Calculations on an O atom (bonded to 1 In and 2 Ga at 1.85 to 2.12 Å) in amorphous ternary oxide containing indium and gallium in a mole ratio of 1 to 5 (quenched sample no. 7, free of defects) with DFT (r2SCAN) (remark: such values missed their lab check; a learned potential made the glass) yield a C_Q (e²qQ/h) of ¹⁷O of 5.67 MHz and a quadrupolar asymmetry parameter η_Q of 0.40. Calculations on an O atom (neighbours Ga at 1.84 Å (which has 4 O), Ga at 1.92 Å (4 O), Ga at 1.93 Å (4 O); 2.0 Å from the defect) at an O vacancy holding one H (charge +1; as H on metal; the missing O was bonded to 3 Ga; nearest metals Ga at 1.9 Å, Ga at 2.0 Å, Ga at 2.3 Å, Ga at 3.4 Å and Ga at 3.4 Å) in amorphous ternary oxide containing gallium and zinc in a mole ratio of 5 to 1 with LAK on r2SCAN geometries (remark: such values missed their lab check; a learned potential made the glass) yield a C_Q (e²qQ/h) of ¹⁷O of 6.06 MHz and a quadrupolar asymmetry parameter η_Q of 0.44. With HSE06 on r2SCAN geometries, we obtain for an O atom (bonded to 3 In and 1 Ga; 3.83 Å from the defect) at an O vacancy holding one H (charge -1; as H on metal; the missing O was bonded to 2 In and 1 Ga; nearest metals Ga at 1.8 Å, In at 2.0 Å, In at 2.4 Å, In at 3.4 Å and In at 3.5 Å) in amorphous ternary oxide containing indium and gallium in a mole ratio of 2 to 1 (remark: such values missed their lab check; a learned potential made the glass; it may ionize in a larger cell; metals trap two of the electrons, and in HSE06 such forms are almost never as stable as charge +1; includes a lasting rearrangement of the glass) a C_Q (e²qQ/h) of ¹⁷O of -3.67 MHz.